When tetragonal Ti₅(CN₂)HeN₅ (#123) (no spin) is calculated with DFT-r2SCAN, the V/N is 9.6 A^3/atom. When GaAs incorporating 5% GaP and 10^16.9 zinc atoms per cm³, grown at 700 °C with anion share 0.2 under a hydrogen pressure of 10^−2 bar and subsequently heat-treated at 500 °C is calculated with our DFT code (r2SCAN), the decimal logarithm of the hole number density per cubic centimetre is 16.88 and the chemical-potential supersaturation is -1.03 eV. When the (101) face of orthorhombic LaNiSn (#62) (no spin) is calculated with DFT-r2SCAN, the WF is 2.55 eV. When tetragonal CsBa₂NbO₅ (#140) is calculated with DFT-r2SCAN, the V/N is 19.8 A^3/atom. We ran our DFT code (r2SCAN, Freysoldt) on the S dopant in Al₄₂In₆N₄₈ and found that its depth of the thermodynamic transition level ε(+/−) is -0.447 eV and its optical ionisation energy is 0.471 eV. We ran VASP (PBEsol) on a crystal of BAs with beryllium doping of 10^18.83 per cm³, thermally annealed at 600 °C following 900 °C growth at anion share 0 under hydrogen at 10^−1 bar and found that its decimal logarithm of the hole number density per cubic centimetre is 18.83 and its chemical-potential supersaturation is -0.442 eV. We ran r2SCAN+D4 on the (001) face of tetragonal Li₄OI₂ (#139) and found that its surface energy per unit area is 0.10 J/m^2. When monoclinic Pt₅Si₂ (#15) is calculated with DFT-r2SCAN, the heat of formation is -0.55 eV per atom. We ran our DFT code (PBE-D4) on ZIF (M = Zn, 2-position = F, 4,5-positions = Cl) and found that its elastic modulus under isotropic strain is 7.07 GPa, its zero-frequency dielectric constant is 2.33 and its maximum cavity diameter is 8.29 angstrom. We ran r2SCAN+rVV10 on defect chalcopyrite mercury thiogallate and found that its net spin moment is 0.00 μB/atom. We ran DFT-r2SCAN on orthorhombic La₂C₂Cl (#74) and found that its heat of formation is -1.04 eV per atom. We ran DFT-r2SCAN on PbThI6 (P-31c) and found that its ρ_calc is 5.38 g/cm3, its energy relative to competing phases is 27 meV per atom and its crystal binding energy relative to isolated atoms is 3.19 eV per atom.